DFT results

1. gaseous TaCl4(dmp), name: tetrachloro(3-dimethylaminopropyl)tantalum: r2SCAN-D4//ωB97X-D3(BJ) (remark: not checked against measurements) vertical ionization energy 8.95 eV, vertical electron affinity 1.44 eV, adiabatic electron affinity 1.73 eV, anion vertical detachment energy 1.95 eV
2. SiO2(101) surface (α-cristobalite) bearing 4.9 OH/nm² as single silanols, reaction O-MoCl4* + N2H4 → O-MoCl3(NHNH2)* + HCl (co-reactant's ligand exchange; following O-H* + MoCl5 → O-MoCl4* + HCl; the grafted Mo is bonded to one O of the surface), 1.63 nm² slab cell: transition-state theory on HSE06-D3(BJ)//r2SCAN+rVV10 with a CCSD(T) cluster correction (remark: r2SCAN+rVV10 missed its lab check on barriers; a lower path may exist) log10 of the rate of crossing the barrier in s⁻¹ (from the gas at 1 Torr, per free site, 400 °C) 1.5, log10 of the rate constant of crossing the barrier in s⁻¹ (from the adsorbed state, 100 °C) -6.4, log10 of the rate constant of crossing the barrier in s⁻¹ (from the adsorbed state, 200 °C) -2.5, log10 of the rate constant of crossing the barrier in s⁻¹ (from the adsorbed state, 300 °C) 0.1, log10 of the rate constant of crossing the barrier in s⁻¹ (from the adsorbed state, 400 °C) 1.9
3. HfO2 (Pbcn, SG 60) with magnesium at 3.12% of cation sites, charge neutrality being kept by oxygen vacancies at 1.56% of oxygen sites, -2% biaxial strain relative to the polar phase's (001) plane, lowest-energy orientation for this phase, one Hf31MgO63 SQS cell: r2SCAN+rVV10 (remark: not checked against measurements) shortest edge of the pseudocubic cell 4.915 Å, middle edge of the pseudocubic cell 5.118 Å, longest edge of the pseudocubic cell 5.717 Å
4. an isolated pair of neutral O and Cs atoms, lowest electronic state found, the interaction energy over the bare nuclei's repulsion: scalar-relativistic r2SCAN (remark: not checked against measurements) screening function (0.2 Å apart) 0.252, screening function (0.25 Å apart) 0.194, screening function (0.3 Å apart) 0.154, screening function (0.35 Å apart) 0.125, screening function (0.4 Å apart) 0.103, screening function (0.45 Å apart) 0.0838